| compound | symmetry | system | measured | theory | remark | result |
|---|---|---|---|---|---|---|
| La2AuP2O | C2/m | (110) surface, 4.0 Å film | - | HSEsol+SOC | - | calculated band gap 1.95 eV |
| GeMn3 | P63/mmc, hexagonal | - | GeMn3 (D0_22, I4/mmm): saturation moment per atom = 0.23 μB (298 K, composition Mn3.4Ge) | GGA-PBEsol | - | net spin moment 1.10 μB per atom |
| Cs4CuRbSb2 | R-3m, rhombohedral | - | - | PET-OMat-S (machine-learned potential) | - | minimum optical phonon frequency ω_min at the Γ point (imaginary modes negative) 25.95 cm^-1 |
| AsPSc2 | R-3m, rhombohedral | - | - | rev-vdW-DF2 | - | electronic DOS in a window of about ±0.4 eV centered on the Fermi energy 0.150 states/eV per atom |
| (100) NbPd2 surface | I4/mmm, tetragonal | 8.4 Å thick layer | - | r2SCAN+D3(BJ) | - | surface energy γ 2.97 J/m² |
| (100) Cr3Rh4 surface | I4/mmm, tetragonal | 6.6 Å thick layer | - | GGA-PBEsol | doubtful | WF 4.45 eV |
| (001) In2LaRh surface | Cmcm, orthorhombic | 7.9 Å thick layer | - | HISS | - | electronic DOS in a window of about ±0.2 eV centered on the Fermi energy 0.507 states/eV per atom |
| MgCd4Se2Te3 | R3m | (11-20) surface, 8.9 Å film | - | HSE03 | doubtful: it includes the strain energy of another functional's geometry | surface energy γ 0.25 J/m² |